DFT results

* orthorhombic Ga$_3$AlP$_2$Sb$_2$ (Cmm2, orthorhombic), under uniaxial strain of +3% in the [001] direction: PBEsol total energy per atom referenced to zero strain 4.966 meV atom⁻¹, uniaxial stress (tension positive) 2.301 GPa
* tetragonal Ti$_2$Pt$_2$GeSi (P$\bar{4}$m2, tetragonal), -2.4% isotropic strain within the (001) plane: mTASK theoretical minimum direct band gap 1.246 eV